Simulation summary

- TiNb2Ru4Al (R-3m), neutral Ti-on-Nb antisite, 32-atom cell, from the pure elements: MS0 (remark: doubtful: it includes the strain energy of another functional's geometry) defect formation energy -1.31 eV
- RuNb$_{5}$ (C2/m), Nb-site Mo (Mo$_{Nb}$) (site 1 of 3), 1 in 20: DFT-HSE06 (remark: doubtful: it includes the strain energy of another functional's geometry) substitution energy E$_{sub}$ 0.42 eV
- ordered WSe$_{1.5}$Te$_{0.5}$, two-dimensional crystal: DFT-PBEsol (remark: doubtful) E$_{vac}$ − E$_{VBM}$ 4.97 eV
- CuAs2Se (P3m1): rVV10 lattice parameter along the a axis 3.837 angstrom, unit-cell parameter c 7.034 angstrom
- YPtAu2 (I-4m2): HSE12 D(E) averaged from about 0.4 eV below to about 0.4 eV above E$_{F}$ 0.240 states/eV per atom
- FrTlCl3 (R-3): DSH calculated energy gap between occupied and unoccupied states 2.404 eV
- Cu$_{4}$Ag$_{2}$Pt(11-20) surface (R3m), 5.4 Å film: DFT-PBEsol D(E) averaged from about 0.2 eV below to about 0.2 eV above E$_{F}$ 0.390 states/eV per atom
- Zn$_{2}$HgSeTe$_{2}$ (P3m1), neutral Cu interstitial (Cu$_{i}$), 36-atom cell, from the pure elements: DFT-HSE06 (remark: doubtful: it includes the strain energy of another functional's geometry) defect formation energy 1.67 eV
- AlScGe(100) surface (P4/nmm), 3.9 Å film: r2SCAN+SOC D(E) averaged from about 0.2 eV below to about 0.2 eV above E$_{F}$ 0.764 states/eV per atom
- Fe2Al3 (I4/mmm), (001) surface, 7.1 Å film: DFT (LDA) D(E) averaged from about 0.2 eV below to about 0.2 eV above E$_{F}$ 0.782 states/eV per atom, maximum site-projected spin moment 0.000 μ_B
- Rh$_{3}$Co$_{2}$Ru$_{3}$ (Pmm2): DFT-r2SCAN calculated density 11.56 g/cm3, ⟨d$_{NN}$⟩ 2.607 angstrom, lattice parameter along the a axis 2.676 angstrom, unit-cell edge length b 4.236 angstrom, unit-cell parameter c 9.245 angstrom, average distance d$_{avg}$ from Rh to the 12 nearest atoms 2.654 angstrom
- BaFe2Si2 (I4/mmm), (101) surface, 15.2 Å film: DFT (LDA) net spin moment 0.48 μB per atom
- AlGaSeS (P3m1), two-dimensional crystal, 4 layers: DFT (LDA) electron effective mass 0.55 m_0
- InCd$_{2}$NaS$_{4}$ (I-42m): DFT-PBEsol bulk modulus B 48 GPa
- Ga$_{3}$Ag$_{2}$Y$_{2}$ (C2/m): PET-MAD-S 1.6 (machine-learned potential) arithmetic mean of the Voigt and Reuss shear moduli 42.37 GPa, polycrystalline Young's modulus (Hill) 107.9 GPa, Poisson's ratio (Voigt–Reuss–Hill average) 0.273, v$_{L}$ (polycrystal) 4.368 km s⁻¹, transverse wave speed c$_{T}$ in a polycrystalline solid 2.441 km s⁻¹, Θ$_{D}$ (elastic) 297.5 K
- Pd$_{6}$Ca$_{2}$Sb(110) surface (C2/m), 9.7 Å film: r2SCAN+D3(BJ)+SOC (remark: doubtful: it includes the strain energy of another functional's geometry) surface energy 1.54 J/m2